Simulation summary

1. gaseous Ru(CO)2(NH3), name: amminedicarbonylruthenium: binary-encounter-Bethe (BEB) theory on G0W0 levels//ωB97X-D3(BJ) (remark: not checked against measurements) total electron-impact ionization cross section at 8 eV 0.482 Å², total electron-impact ionization cross section at 10 eV 1.73 Å², total electron-impact ionization cross section at 12 eV 2.96 Å², total electron-impact ionization cross section at 15 eV 4.67 Å², total electron-impact ionization cross section at 20 eV 8.03 Å², total electron-impact ionization cross section at 30 eV 12.8 Å²
2. gaseous TiF(NMe2), name: (dimethylamido)fluorotitanium: binary-encounter-Bethe (BEB) theory on G0W0 levels//ωB97X-D3(BJ) (remark: not checked against measurements) total electron-impact ionization cross section at 8 eV 0.162 Å², total electron-impact ionization cross section at 10 eV 0.694 Å², total electron-impact ionization cross section at 12 eV 1.35 Å², total electron-impact ionization cross section at 15 eV 2.58 Å², total electron-impact ionization cross section at 20 eV 5.41 Å², total electron-impact ionization cross section at 30 eV 9.49 Å²
3. gaseous Rh(allyl)(CO), name: (allyl)(carbonyl)rhodium: binary-encounter-Bethe (BEB) theory on G0W0 levels//ωB97X-D3(BJ) (remark: not checked against measurements) total electron-impact ionization cross section at 8 eV 0.0923 Å², total electron-impact ionization cross section at 10 eV 1.05 Å², total electron-impact ionization cross section at 12 eV 2.34 Å², total electron-impact ionization cross section at 15 eV 4.37 Å², total electron-impact ionization cross section at 20 eV 8.21 Å², total electron-impact ionization cross section at 30 eV 13.6 Å²
4. gaseous MoCp(NH2)2, name: diamido(cyclopentadienyl)molybdenum: binary-encounter-Bethe (BEB) theory on G0W0 levels//ωB97X-D3(BJ) (remark: not checked against measurements; a ground state's spin is unsure) total electron-impact ionization cross section at 8 eV 0.359 Å², total electron-impact ionization cross section at 10 eV 1.51 Å², total electron-impact ionization cross section at 12 eV 3.29 Å², total electron-impact ionization cross section at 15 eV 6.31 Å², total electron-impact ionization cross section at 20 eV 11.6 Å², total electron-impact ionization cross section at 30 eV 18.7 Å²
5. gaseous TaH, name: tantalum monohydride: binary-encounter-Bethe (BEB) theory on G0W0 levels//ωB97X-D3(BJ) (remark: not checked against measurements; a ground state's spin is unsure) total electron-impact ionization cross section at 8 eV 0.379 Å², total electron-impact ionization cross section at 10 eV 1.62 Å², total electron-impact ionization cross section at 12 eV 2.75 Å², total electron-impact ionization cross section at 15 eV 4.34 Å², total electron-impact ionization cross section at 20 eV 6.07 Å², total electron-impact ionization cross section at 30 eV 7.62 Å²
6. gaseous InH(NMe2)2, name: bis(dimethylamido)hydridoindium: binary-encounter-Bethe (BEB) theory on G0W0 levels//ωB97X-D3(BJ) (remark: not checked against measurements) total electron-impact ionization cross section at 8 eV 0.0506 Å², total electron-impact ionization cross section at 10 eV 0.747 Å², total electron-impact ionization cross section at 12 eV 1.72 Å², total electron-impact ionization cross section at 15 eV 3.85 Å², total electron-impact ionization cross section at 20 eV 8.67 Å², total electron-impact ionization cross section at 30 eV 15.6 Å²
7. gaseous Ni(C2H4), name: (ethylene)nickel: binary-encounter-Bethe (BEB) theory on G0W0 levels//ωB97X-D3(BJ) (remark: not checked against measurements) total electron-impact ionization cross section at 8 eV 0.290 Å², total electron-impact ionization cross section at 10 eV 0.975 Å², total electron-impact ionization cross section at 12 eV 1.75 Å², total electron-impact ionization cross section at 15 eV 3.05 Å², total electron-impact ionization cross section at 20 eV 5.23 Å², total electron-impact ionization cross section at 30 eV 8.28 Å²
8. gaseous Ni(iPr-amd), name: (N,N'-diisopropylacetamidinato)nickel: binary-encounter-Bethe (BEB) theory on G0W0 levels//ωB97X-D3(BJ) (remark: not checked against measurements) total electron-impact ionization cross section at 8 eV 0.294 Å², total electron-impact ionization cross section at 10 eV 1.10 Å², total electron-impact ionization cross section at 12 eV 2.27 Å², total electron-impact ionization cross section at 15 eV 5.51 Å², total electron-impact ionization cross section at 20 eV 12.4 Å², total electron-impact ionization cross section at 30 eV 22.4 Å²
9. gaseous Mn(iPr-amd)2, name: bis(N,N'-diisopropylacetamidinato)manganese: binary-encounter-Bethe (BEB) theory on Hartree-Fock orbitals with an ωB97M-V threshold (remark: not checked against measurements; its ionization threshold is unsure) total electron-impact ionization cross section at 8 eV 0.409 Å², total electron-impact ionization cross section at 10 eV 1.29 Å², total electron-impact ionization cross section at 12 eV 2.48 Å², total electron-impact ionization cross section at 15 eV 6.37 Å², total electron-impact ionization cross section at 20 eV 17.0 Å², total electron-impact ionization cross section at 30 eV 33.5 Å²
10. gaseous Fe(CO)4(SMe2), name: tetracarbonyl(dimethyl sulfide)iron: binary-encounter-Bethe (BEB) theory on G0W0 levels//ωB97X-D3(BJ) (remark: not checked against measurements) total electron-impact ionization cross section at 8 eV 0.102 Å², total electron-impact ionization cross section at 10 eV 0.675 Å², total electron-impact ionization cross section at 12 eV 1.46 Å², total electron-impact ionization cross section at 15 eV 2.86 Å², total electron-impact ionization cross section at 20 eV 7.66 Å², total electron-impact ionization cross section at 30 eV 15.7 Å²
11. gaseous Pt(CO)2(py), name: dicarbonyl(pyridine)platinum: binary-encounter-Bethe (BEB) theory on Hartree-Fock orbitals with an ωB97M-V threshold (remark: not checked against measurements) total electron-impact ionization cross section at 8 eV 0.0476 Å², total electron-impact ionization cross section at 10 eV 0.733 Å², total electron-impact ionization cross section at 12 eV 1.99 Å², total electron-impact ionization cross section at 15 eV 4.21 Å², total electron-impact ionization cross section at 20 eV 8.35 Å², total electron-impact ionization cross section at 30 eV 15.4 Å²
12. gaseous MoCl4(thf)2, name: tetrachlorobis(tetrahydrofuran)molybdenum: binary-encounter-Bethe (BEB) theory on Hartree-Fock orbitals with an ωB97M-V threshold (remark: not checked against measurements; its ionization threshold is unsure) total electron-impact ionization cross section at 8 eV 0.0204 Å², total electron-impact ionization cross section at 10 eV 0.228 Å², total electron-impact ionization cross section at 12 eV 1.12 Å², total electron-impact ionization cross section at 15 eV 4.95 Å², total electron-impact ionization cross section at 20 eV 13.2 Å², total electron-impact ionization cross section at 30 eV 25.7 Å²
13. gaseous Ti(NEt2), name: (diethylamido)titanium: binary-encounter-Bethe (BEB) theory on G0W0 levels//ωB97X-D3(BJ) (remark: not checked against measurements; a ground state's spin is unsure) total electron-impact ionization cross section at 8 eV 0.891 Å², total electron-impact ionization cross section at 10 eV 2.14 Å², total electron-impact ionization cross section at 12 eV 3.32 Å², total electron-impact ionization cross section at 15 eV 5.63 Å², total electron-impact ionization cross section at 20 eV 9.87 Å², total electron-impact ionization cross section at 30 eV 15.6 Å²
14. gaseous Rh(PF3)4, name: tetrakis(trifluorophosphine)rhodium: binary-encounter-Bethe (BEB) theory on G0W0 levels//ωB97X-D3(BJ) (remark: not checked against measurements) total electron-impact ionization cross section at 8 eV 0.000223 Å², total electron-impact ionization cross section at 10 eV 0.233 Å², total electron-impact ionization cross section at 12 eV 0.950 Å², total electron-impact ionization cross section at 15 eV 2.27 Å², total electron-impact ionization cross section at 20 eV 5.95 Å², total electron-impact ionization cross section at 30 eV 14.7 Å²
15. gaseous ZnEt(NEt2), name: (diethylamido)(ethyl)zinc: binary-encounter-Bethe (BEB) theory on G0W0 levels//ωB97X-D3(BJ) (remark: not checked against measurements) total electron-impact ionization cross section at 8 eV 0.0700 Å², total electron-impact ionization cross section at 10 eV 0.536 Å², total electron-impact ionization cross section at 12 eV 1.24 Å², total electron-impact ionization cross section at 15 eV 3.56 Å², total electron-impact ionization cross section at 20 eV 8.46 Å², total electron-impact ionization cross section at 30 eV 15.7 Å²
16. gaseous HfOCl, name: chlorooxohafnium: binary-encounter-Bethe (BEB) theory on G0W0 levels//ωB97X-D3(BJ) (remark: not checked against measurements) total electron-impact ionization cross section at 8 eV 0.0113 Å², total electron-impact ionization cross section at 10 eV 0.348 Å², total electron-impact ionization cross section at 12 eV 0.784 Å², total electron-impact ionization cross section at 15 eV 2.42 Å², total electron-impact ionization cross section at 20 eV 4.81 Å², total electron-impact ionization cross section at 30 eV 7.62 Å²
17. gaseous Zr(NHMe)(NMe2)3, name: tris(dimethylamido)(methylamido)zirconium: binary-encounter-Bethe (BEB) theory on G0W0 levels//ωB97X-D3(BJ) (remark: not checked against measurements) total electron-impact ionization cross section at 8 eV 0.0681 Å², total electron-impact ionization cross section at 10 eV 1.43 Å², total electron-impact ionization cross section at 12 eV 3.28 Å², total electron-impact ionization cross section at 15 eV 7.04 Å², total electron-impact ionization cross section at 20 eV 15.4 Å², total electron-impact ionization cross section at 30 eV 27.1 Å²
18. gaseous Cr(CO)5(SMe2), name: pentacarbonyl(dimethyl sulfide)chromium: binary-encounter-Bethe (BEB) theory on Hartree-Fock orbitals with an ωB97M-V threshold (remark: not checked against measurements; its ionization threshold is unsure) total electron-impact ionization cross section at 8 eV 0.172 Å², total electron-impact ionization cross section at 10 eV 0.811 Å², total electron-impact ionization cross section at 12 eV 1.58 Å², total electron-impact ionization cross section at 15 eV 2.88 Å², total electron-impact ionization cross section at 20 eV 6.67 Å², total electron-impact ionization cross section at 30 eV 14.6 Å²
19. gaseous NbO(NH2)2, name: diamidooxoniobium: binary-encounter-Bethe (BEB) theory on G0W0 levels//ωB97X-D3(BJ) (remark: not checked against measurements) total electron-impact ionization cross section at 8 eV 0.0857 Å², total electron-impact ionization cross section at 10 eV 0.354 Å², total electron-impact ionization cross section at 12 eV 1.05 Å², total electron-impact ionization cross section at 15 eV 2.67 Å², total electron-impact ionization cross section at 20 eV 5.35 Å², total electron-impact ionization cross section at 30 eV 8.89 Å²
20. gaseous AlH(OSiMe3), name: hydrido(trimethylsiloxo)aluminium: binary-encounter-Bethe (BEB) theory on G0W0 levels//ωB97X-D3(BJ) (remark: not checked against measurements) total electron-impact ionization cross section at 8 eV 0.0105 Å², total electron-impact ionization cross section at 10 eV 0.363 Å², total electron-impact ionization cross section at 12 eV 0.993 Å², total electron-impact ionization cross section at 15 eV 2.97 Å², total electron-impact ionization cross section at 20 eV 7.40 Å², total electron-impact ionization cross section at 30 eV 13.3 Å²
21. gaseous ScMe, name: methylscandium: binary-encounter-Bethe (BEB) theory on G0W0 levels//ωB97X-D3(BJ) (remark: not checked against measurements; spin-contaminated) total electron-impact ionization cross section at 8 eV 0.885 Å², total electron-impact ionization cross section at 10 eV 1.82 Å², total electron-impact ionization cross section at 12 eV 2.77 Å², total electron-impact ionization cross section at 15 eV 4.09 Å², total electron-impact ionization cross section at 20 eV 5.94 Å², total electron-impact ionization cross section at 30 eV 7.97 Å²
22. gaseous LiH, name: lithium hydride: binary-encounter-Bethe (BEB) theory on G0W0 levels//ωB97X-D3(BJ) (remark: not checked against measurements) total electron-impact ionization cross section at 8 eV 0.0315 Å², total electron-impact ionization cross section at 10 eV 0.843 Å², total electron-impact ionization cross section at 12 eV 1.55 Å², total electron-impact ionization cross section at 15 eV 2.33 Å², total electron-impact ionization cross section at 20 eV 3.09 Å², total electron-impact ionization cross section at 30 eV 3.62 Å²
23. gaseous CuCp(C2Me2), name: (2-butyne)(cyclopentadienyl)copper: binary-encounter-Bethe (BEB) theory on Hartree-Fock orbitals with an ωB97M-V threshold (remark: not checked against measurements) total electron-impact ionization cross section at 8 eV 0.356 Å², total electron-impact ionization cross section at 10 eV 1.29 Å²
24. gaseous GeMe2(tBu), name: (tert-butyl)dimethylgermanium: binary-encounter-Bethe (BEB) theory on G0W0 levels//ωB97X-D3(BJ) (remark: not checked against measurements) total electron-impact ionization cross section at 8 eV 0.124 Å², total electron-impact ionization cross section at 10 eV 0.581 Å², total electron-impact ionization cross section at 12 eV 1.45 Å², total electron-impact ionization cross section at 15 eV 3.74 Å², total electron-impact ionization cross section at 20 eV 9.12 Å², total electron-impact ionization cross section at 30 eV 16.5 Å²